Computed values

Compound  Symmetry  Case  Method  Remark  Result
the reaction SiCl3OC(CH3)(CHC(CH3)(O))* → SiCl2OC(CH3)(CHC(CH3)(O))* + Cl* on Si-terminated PtSi(011) (axes b < a < c)  -  -  harmonic transition-state theory on rev-vdW-DF2  this method missed its lab check on barriers; a lower, chelated state may have been missed  log10(kf/s⁻¹) at 200 °C 3.2; log10(kf/s⁻¹) at 300 °C 4.8; log10(kf/s⁻¹) at 400 °C 5.9
freestanding HfO2 membrane with (001) faces and 6 cation layers, derived from the tetragonal P42/nmc polymorph  -  indexed on a 3.6 × 3.6 × 5.2 Å cell, at -1.5% biaxial strain, bare  r2SCAN+rVV10  not checked against measurements; the k-mesh can miss a band edge  bulk-referenced electron affinity (average of the two surfaces) 3.16 eV
amorphous phase of In-Ga-Zn-O with 2:1:2 cation stoichiometry  -  O vacancy (charge +1; the missing O was bonded to 2 In and 1 Ga; nearest metals In at 1.7 Å, In at 2.1 Å, Ga at 2.1 Å, Ga at 3.2 Å and Zn at 3.4 Å)  HSE06 on r2SCAN geometries  not checked against measurements; a learned potential made the glass; it may ionize in a larger cell; this form is never the stable one in HSE06  standard deviation of the full EPR spectrum due to In, Ga and H hyperfine splittings 287.6 mT; square root of the second central moment of the full EPR spectrum due to In, Ga and H hyperfine interactions without the nucleus contributing most 85.4 mT; spin-density participation ratio normalised to a cell of about 160 atoms 0.052
tetragonal AlTiN2  I4_1/amd  one H atom captured by the N monovacancy, H next to 3 Ti and 3 Al  PBEsol on rescaled r2SCAN geometries  not checked against measurements  binding energy of interstitial hydrogen to the vacancy excluding ZPE (positive for attraction) 2.45 eV; trapping energy of interstitial hydrogen at the vacancy (positive if trapping is favourable, including r2SCAN zero-point energy) 2.57 eV
the reaction Al(acac)(CH3)2* → Al(acac)(CH3)* + CH3* on Al-terminated θ-CuAl2(001)  -  acac: acetylacetonate  optB88-vdW//rev-vdW-DF2  the same calculation in rev-vdW-DF2 missed its lab check  activation energy (Ea) relative to the adsorbed reactant state 0.52 eV; transition-state energy referenced to the vapour-phase reactant -1.62 eV
the reaction N2H4* → NH2NH* + H* on Ru(0001) precovered with 0.6 cymene per nm²  -  1.59 nm² cell, cymene: p-cymene  rev-vdW-DF2  this method missed its lab check on clean surfaces' barriers; any barrier to entering the layer is left out  transition-state energy referenced to the vapour-phase reactant -0.62 eV
single Cu adatom on Ti-substituted Ta(110) (Ti in 1/4 of the top layer)  -  -  r2SCAN+rVV10  this method missed its lab check on metal adatoms; the slab's magnetism may be an artefact; the added element's arrangement is assumed  adatom binding energy relative to the free atom (negative = bound) -4.105 eV
dissociation C6H6O3 ⇌ C6H5O3⁻ + H⁺ in water  -  ligand, in any protonation state: maltolate  ωB97M-V/SMD//B3LYP-D4 with 12 explicit outer waters  the method's mean absolute error on like measurements is 1.1 log units  pKa value at 25 °C 7.9; ΔG° of reaction at 25 °C 44.9 kJ mol⁻¹
alpha-Si3N4  P31c  interstitial Pt  DD-RSH-CAM  a lower state may be missing; spin-orbit coupling matters here, and is left out; less sure for a partly filled d or f shell; a charge may not be stable; the carriers may be the host's own; this method missed its lab check  E(+3/+2) - E_VBM 0.08 eV; E_CBM - E(+3/+2) 7.17 eV
a-InGaZnO4 at a low density of 5.24 g/cm³  -  O atom (bonded to 2 Ga and 1 Zn; 3.08 Å from the defect) at an O vacancy holding one H (charge -1; as H on metal; the missing O was bonded to 2 In and 2 Zn; nearest metals In at 1.7 Å, Zn at 1.8 Å, In at 2.1 Å, Zn at 2.3 Å and Ga at 3.4 Å)  r2SCAN  such values missed their lab check; a learned potential made the glass; it may ionize in a larger cell; metals trap two of the electrons, and in HSE06 such forms are almost never as stable as charge +1  ¹⁷O quadrupolar coupling constant C_Q 5.23 MHz; ηQ 0.83
gaseous Mo(OEt)  -  name: ethoxomolybdenum  ωB97M-V//ωB97X-D3(BJ)  -  Mo 5s character of the orbital vacated on vertical ionization 59 %; Mo 4d character of the orbital vacated on vertical ionization 27 %; O 2p character of the orbital vacated on vertical ionization 6 %; contribution from outside the free atoms' occupied shells to the orbital emptied by vertical ionisation 6 %; root-mean-square orbital radius r_rms of the electron removed by vertical ionization 1.8 Å
one extra H2O molecule (intact or dissociated into two OH groups) in amorphous In-Ga-Zn-O (In:Ga:Zn = 3:2:1)  -  at a site beside a void where it rests at charge 0 as two hydroxyls, with O bonded to Zn at 2.08 Å, In at 2.13 Å, In at 2.25 Å, and O bonded to In at 2.13 Å, In at 2.46 Å  HSE06 (relaxed in HSE06)  a learned potential made the glass; not checked against measurements, and a related check on crystals missed; one site in one model  energy difference ΔE (two hydroxyls minus intact molecule) 0.01 eV
polar orthorhombic (Pca21) ZrO2 with Nd on 6.25% of the cation sites and compensating vacancies on 1.56% of the O sites  -  (001) film at +2% biaxial strain, one quasi-random Zr30Nd2O63 cell  LDA  not checked against measurements  εr^S (static, mean) 27.3; out-of-plane static dielectric constant at fixed strain 28.9; mean electronic dielectric constant 5.43; ε11^S (static, a = long axis) 22.9; clamped static relative permittivity along b 30.2; static dielectric constant along the polar c axis at fixed strain 28.9
InAs (F-43m) with C on 1.56% of the As sites (2.8×10²⁰ cm⁻³)  -  periodic array of neutral dopants, at the undoped r2SCAN+rVV10 lattice, no spin-orbit coupling  LAK on r2SCAN geometries  not checked against measurements  Fermi-surface band velocity as a fraction of the undoped band's, corrected for folding by the dopant superlattice 0.98; unfolded spectral weight at the Fermi level 99 %; contribution of carbon orbitals to the band on the Fermi surface (FS) 1.2 %; wavefunction weight of the undoped band on the replaced atom at kF 1.1 %
F at an interstitial site in amorphous In-Ga-Zn oxide (In:Ga:Zn = 1:2:1 at. ratio)  -  at a site where it rests at charge -1 as a fluoride ion, with F bonded to Ga at 2.11 Å, Zn at 2.12 Å, Ga at 2.34 Å, In at 2.49 Å, Fermi level at the conduction band minimum, against ½F2  HSE06 (relaxed in HSE06)  a learned potential made the glass; not checked against measurements; one site in one model  formation energy of the defect in the -1 charge state -3.01 eV
Al in fcc Ir (at the Σ3 (111)[1-10] coherent twin STGB)  -  substituting for Ir, 1.3 solute atoms per nm²  r2SCAN + Landauer transport  this method missed its lab check on pure metals' clean boundaries; may not be converged  ΔγGB (specific resistance change from the clean GB) 0.108 fΩ m²; areal resistance 0.206 fΩ m²; average probability of electron reflection 28.0 %; Landauer conductance per unit area 1.362 ×10¹⁵ S/m²
H-covered Ge(001)-2×1, with its top layer of Si  -  band of the twist of SiH2 bonded to two Ge (2 modes per cell) at the reacting site before the step H* + H* → H2(g) (with both atoms from the first of two neighbouring top atoms that aren't dimerised (SiH-H and SiH-H); each site atom also has an outer H), 2.6 nm² cell  rev-vdW-DF2  -  harmonic band position averaged over modes with intensities as weights 567 cm⁻¹
one aluminum atom on an unsupported 1T-HfS2 monolayer with two sulfur vacancies, one on each side, at the closest possible distance  -  where it lands  r2SCAN+rVV10  this method missed its lab check  distance of the atom from the monolayer mid-plane 1.77 Å
added oxygen atom in amorphous Ta2N  -  mean over cells, without zero-point energy  RPBE on rescaled r2SCAN geometries  not checked against measurements; the glass itself settled at a site, which makes this unsure; a most stable site has a host atom moved to another place, and a lower one may have been missed; a learned potential made the glass  absorption energy per atom at the most stable site relative to triplet-state O2 gas -3.51 eV
Al(CH3)/NiAl(110), Al/Ni-terminated surface  -  0.94 nm² cell  rev-vdW-DF2  -  work function at a coverage of 7.5 per nm² 4.16 eV; q_Bader per adsorbate (average, 7.5 nm⁻²) 0.91 e; work function at a coverage of 8.5 per nm² 4.17 eV; q_Bader per adsorbate (average, 8.5 nm⁻²) 0.93 e; work function at a coverage of 9.6 per nm² 4.21 eV; q_Bader per adsorbate (average, 9.6 nm⁻²) 0.76 e
Cu  Fm-3m  W-H pair (W on Cu's site and interstitial H), 108-site supercell, 1.88 Å apart, sharing 4 host neighbours, H beside 5 Cu  r2SCAN  -  excess relaxation volume of the pair over the two separated defects combined 0.4 Å³; largest shift in position of any host atom 0.09 Å; Bader charge on W 0.58 e; d_min(W-Cu) 2.55 Å; off-center displacement of W 0.05 Å; Bader charge on H -0.34 e
the gas-phase dissociation GaFCl2 → GaCl2 + F  -  -  CCSD(T)//ωB97X-D3(BJ)  not checked against measurements  BDE at 0 K 5.28 eV
gaseous Rh(NMe2)2  -  name: bis(dimethylamido)rhodium  PBE0-D3(BJ)//ωB97X-D3(BJ)  not checked against measurements; a ground state's spin is unsure  IE_ad 6.60 eV; EA_adiab 0.95 eV; anion VDE 0.99 eV
single gas-phase pair of neutral Pd and Ta atoms  -  lowest electronic state found, relative to the separate atoms  scalar-relativistic MP2  not checked against measurements; lacks spin-orbit coupling, which matters here  E_int at R = 1.1 Å 138.1 eV; E_int at R = 1.2 Å 83.67 eV; E_int at R = 1.3 Å 50.09 eV; E_int at R = 1.4 Å 28.99 eV; E_int at R = 1.5 Å 15.85 eV; E_int at R = 1.6 Å 7.754 eV
aqueous-phase oxidation of GeH(SiH3)F-SiH3 (a cluster representing SiGe) at the Ge-Si bond by the HO2⁻ ion  -  3 further explicit waters, etchant at 1 mol/L, multistep oxidation  PBE0-D3(BJ)/SMD//B3LYP-D4  this method missed its lab check; ωB97M-V's barriers for Ge and SiGe are far above those from measured etch rates  Gibbs free energy barrier at 25 °C (largest rise from the reactants or any preceding minimum, including off-path minima) 36.1 kJ mol⁻¹; per-bond log10 TST rate (rate in s⁻¹) for 1 M etchant at T = 25 °C 6.5
aqueous cleavage of the Si-O bond of Si(CH3)3-OSiH3 (a cluster model of a low-k organosilicate) by acetic acid  -  3 further explicit waters, etchant at 1 mol/L, associative path  ωB97M-V/SMD//B3LYP-D4  this method missed its lab check; in ωB97M-V/SMD it lies below a neighboring minimum, so is no barrier from that side  free-energy change from the separated reactants to the second transition state (Si–O bond scission accompanied by hydrogen transfer) at 25 °C 105.8 kJ mol⁻¹
amorphous AlF3  -  reaction Al* + 3 F* + SiBr4(g) → Al vacancy + AlF2Br(g) + SiFBr3(g) at a top Al atom (originally bonded to 5 F), 1.39 nm² cell  RPBE//r2SCAN+rVV10  r2SCAN+rVV10 missed its lab check on which materials etch; one site of one small amorphous model  overall reaction energy per removed atom 2.16 eV
wurtzite AlN with 4.17% Mg on the cation sublattice and 4.17% O on the anion sublattice  -  stress-free, one quasi-random Al46Mg2N46O2 cell, single domain  PBEsol  the same calculation in r2SCAN+rVV10 missed its lab check  piezoelectric modulus d33 6.6 pm/V; piezoelectric modulus d31 -2.7 pm/V; piezoelectric modulus d15 -3.2 pm/V; effective d33,f of a film clamped by its substrate, along c 4.87 pm/V
gas-phase dissociative ionization e⁻ + SiMe3Cl → SiMe3⁺ + Cl + 2 e⁻  -  -  ωB97M-V//ωB97X-D3(BJ)  not checked against measurements  reaction threshold energy from thermochemistry at 0 K 11.20 eV
polar orthorhombic (Pca21) ZrO2 with Y on 12.5% of the cation sites, Ti on 6.25% of the cation sites and compensating vacancies on 3.12% of the O sites  -  stress-free, one quasi-random Zr26Y4Ti2O62 cell, uniform polarization reversal with oxygen crossing the cation planes, through Pbcm  r2SCAN  not checked against measurements; the polar phase is strongly distorted  barrier height for polarization switching 135.8 meV per formula unit; relative energy of the reversed state (initial state = 0, dopants not redistributed) 36.9 meV per formula unit; spontaneous polarisation along c, taken as half the switched charge 70.9 μC/cm²
Mo(110)-(2×1) with 0.5 ML of O in threefold hollow sites  -  Al atom (bonded to 3 C, and to O of the surface) of intact adsorbed AlMe3, coverage 0.89 per nm²  RPBE ΔSCF on r2SCAN+rVV10 geometries  its lab check passed, but had no case like this; its calibration, in a metal, may not carry over; at best metastable, as a reacted form is lower  aluminum 2p3/2 electron binding energy below the Fermi level after calibration against a single experimental peak 72.88 eV
clean NiSi(010) slab (Miller indices referred to the Pnma cell with b shortest)  -  surface Ni atom (bonded to 4 Si, and to N and Co of the adsorbate; level with the adsorbate-free surface's top heavy atom) beside intact adsorbed Co(CO)3(NO), coverage 0.89 per nm²  PBEsol ΔSCF on r2SCAN+rVV10 geometries  its lab check passed, but had no case like this; the thin slab distorts; the surface is metastable, as it has a lower form; partly dissociated, with a bond stretched by over 18%; its calibration, in a metal, may not carry over; a bond of the surface opens  nickel 2p3/2 electron binding energy below the Fermi level after calibration against a single experimental peak 853.08 eV